DFT results

Q: What does PBEsol give for Sb substituting for Ge in Zr3Ti3Ge2Si [P31m] (1 in 12)?
A: The substitutional energy is 0.2 eV.

Q: What does PBEsol give for wurtz-stannite Ag$_{2}$ZnSiS$_{4}$?
A: The conduction-band effective mass is 0.19 mₑ.

Q: What does r²SCAN+rVV10 give for CrWN$_{2}$ [R3m] (remark: not the ground state)?
A: The magnetization M is 0.7 μB/atom.

Task: estimate the r²SCAN result for B$_\text{C}$ (site 2 of 4) in Ta$_{2}$Nb$_{4}$MoC$_{7}$ [R$\bar{3}$m] (dopant: B, 4.76%).
Answer: lattice parameter along the a axis 3.159 Å, cell length c 54.08 Å, average bond length at the dopant site (6 nearest neighbors) 2.250 Å and relative change in mean atomic volume 0.410 %

Q: What does r²SCAN give for CaNi$_{3}$Cu$_{2}$ [P6/mmm]?
A: The density of electronic states g(E) within roughly 0.4 eV on either side of the Fermi level is 0.905 states/eV per atom.

Task: estimate the r²SCAN+rVV10 result for Ni$_{3}$GeTe$_{2}$ [P6$_{3}$/mmc].
Answer: volume per atom 18 Å^3/atom

Q: What does HSE06 give for a two-dimensional (2D) nanosheet of GeSbTe$_{3}$ [R3m] (3L)?
A: The density of electronic states g(E) within roughly 0.2 eV on either side of the Fermi level is 0.385 states/eV per atom.

Task: estimate the r²SCAN+rVV10 result for the (11-20) surface of SrNi2F6 [P-31m] (5.2 Å film).
Answer: maximum atom-resolved spin moment 1.709 Bohr magnetons

Task: estimate the r²SCAN result for Al$_\text{Mo}$ in a sheet of MoTe$_{2}$ (dopant: Al, 6.25%).
Answer: net spin magnetisation per cell 3 Bohr magnetons and maximum atom-resolved spin moment 0.497 Bohr magnetons

Q: What does revTPSS give for Se$_\text{Sb}$ in K$_{2}$Pb$_{2}$AsSb [P3m1] (substituted fraction x = 1/4) (remark: doubtful: it includes the strain energy of another functional's geometry)?
A: The substitutional energy is -0.8 eV.

Q: What does LDA+U give for a (110)-oriented surface of chalcopyrite CuGaSe$_{2}$ (5.9 Å thick film)?
A: The ionization potential is 5.9 eV.

Q: What does PBEsol give for a (001)-oriented surface of TiV$_{2}$Si$_{6}$ [C222] (6.4 Å thick film)?
A: The density of electronic states g(E) within roughly 0.2 eV on either side of the Fermi level is 0.717 states/eV per atom, the spin polarization near the Fermi level is -6.84 % and the maximum atom-resolved spin moment is 0.858 Bohr magnetons.

Q: What does PBEsol give for K$_{4}$HfTi$_{3}$S$_{8}$ [R$\bar{3}$m]?
A: The volume per atom is 20 Å^3/atom.

Task: estimate the PBEsol result for HfMoN [P4/nmm].
Answer: bulk modulus K 273 GPa

Task: estimate the r²SCAN result for Ti$_{2}$NbSi$_{6}$ [C222].
Answer: calculated energy band gap 0.0 eV

Task: estimate the PBEsol result for the (11-20) surface of PtPdAgB [R3m] (7.7 Å film).
Answer: density of electronic states g(E) within roughly 0.2 eV on either side of the Fermi level 0.347 states/eV per atom

Task: estimate the PBEsol result for a (101)-oriented surface of Ta$_{4}$FeZn [P4/mcc] (3.9 Å thick film).
Answer: density of electronic states g(E) within roughly 0.2 eV on either side of the Fermi level 1.177 states/eV per atom

Task: estimate the WC result for a (110)-oriented surface of RuPtNi$_{2}$ [P4/mmm] (5.6 Å thick film).
Answer: electron work function 4.9 eV

Q: What does HSE06 give for Zr2Ti4MoN7 [P-1]?
A: The density of electronic states g(E) within roughly 0.4 eV on either side of the Fermi level is 0.351 states/eV per atom.

Task: estimate the rMS-RPBEl result for a thin film exposing the (110) face of LaYRuCu (about 7 Å thick, with gold in place of the outermost copper).
Answer: calculated energy band gap 0.0 eV

Task: estimate the HSE06 result for v$_\text{Si}^{0}$ (next to 3 Ge and 1 Si) in Sn$_{5}$Ge$_{4}$Si$_{3}$ [Cm] (supercell of 36 atoms).
Answer: density of electronic states g(E) within roughly 0.4 eV on either side of the Fermi level 0.124 states/eV per atom

Task: estimate the HSE06 result for a (11$\bar{2}$0)-oriented surface of BaCu$_{2}$Se$_{2}$ [P$\bar{3}$m1] (8.3 Å thick film).
Answer: nearest-neighbor distance averaged over all atoms 2.575 Å, geometric slab thickness excluding atomic radii 6.602 Å and shortest interatomic distance 2.379 Å

Task: estimate the HSE06 result for v$_\text{C}^{0}$ (site 4 of 5) in Zr$_{2}$Ta$_{4}$C$_{5}$Si [Pm] (vs. pure elements, 24 atoms/cell) (remark: doubtful: it includes the strain energy of another functional's geometry).
Answer: formation enthalpy 1.7 eV

Q: What does PBEsol give for a (10$\bar{1}$0)-oriented surface of Y$_{3}$AuAl$_{3}$Si$_{2}$ [P$\bar{6}$2m] (12.0 Å thick film)?
A: The surface energy is 1.3 J m-2.